N on O's site near the interface of amorphous HfO2 on amorphous InGaZn4O7, 0.2 Å into the amorphous InGaZn4O7 from interface 2, at a site bonded to 2 Hf + 1 Zn, Fermi level at the VBM of amorphous InGaZn4O7, against N2 molecules and O2 molecules; r²SCAN (remark: one site in one model; includes a wider rearrangement of the stack; not converged with the cell's size; not checked against measurements); E_f (q = +4) -0.15 eV; E_f (q = +3) 0.84 eV
a Si vacancy near the interface of nitrided SiO2 on the polar faces of 4H-SiC, 6.4 Å into the 4H-SiC from interface 2, the C face, (000-1), of 4H-SiC against nitrided SiO2, at a site bonded to 4 C, Fermi level at the VBM of 4H-SiC, against Si; r²SCAN (remark: one site in one model; the defect moves or rebonds away from this site; not checked against measurements); E_f (q = +2) 4.79 eV; E_f (q = +1) 5.74 eV; E_f (q = 0) 7.39 eV
Cu(CH3C(CH2)CH3) adsorbed on Al/Cu-terminated η2-CuAl(001) (axes b < c < a); RPBE//rev-vdW-DF2 (remark: the same calculation in rev-vdW-DF2 missed its lab check); formation energy, ΔE_form, using solid Cu, CH₄ gas and H₂ gas as references 3.79 eV
H interstitial near the o-Hf₀.₅Zr₀.₅O₂(100)/a-Al₂O₃ interface, 6.5 Å into the orthorhombic Hf0.5Zr0.5O2 from interface 1, bonded to 1 O at charge +1, bonded to 1 Hf + 1 Zr at charge -1, Fermi level at the VBM of orthorhombic Hf0.5Zr0.5O2, against H2 molecules; r²SCAN (remark: one site in one model; the H stays a proton, with its electrons on the stack's own atoms; not checked against measurements); E_f (q = 0) 2.51 eV